## Ca2Cu3AgAl4 (space group P-4m2)
r²SCAN results
reflectivity at 450 nm: 62 %
reflectivity at 550 nm: 73 %
reflectivity at 633 nm: 74 %
reflectivity at 650 nm: 74 %